## N vacancy near the Si$_{3}$N$_{4}$/polar-Al$_{0.25}$Ga$_{0.75}$N interfaces, 1.4 Å from interface 1 toward the Al$_{0.25}$Ga$_{0.75}$N bulk, metal-polar (0001) Al$_{0.25}$Ga$_{0.75}$N/Si$_{3}$N$_{4}$ boundary, bonds to 4 Ga
HSE06 results
remark: one site in one model; this method missed its lab check
vertical transition level relative to the valence band maximum of Al$_{0.25}$Ga$_{0.75}$N, q = 0 → -1: 4.21 eV
reorganisation energy released in charge state -1 after vertical charge transition from 0: 0.73 eV
vertical transition level relative to the valence band maximum of Al$_{0.25}$Ga$_{0.75}$N, q = -1 → 0: 2.65 eV
reorganisation energy released in charge state 0 after vertical charge transition from -1: 0.82 eV
ΔQ (0/-1): 3.4 amu^½ Å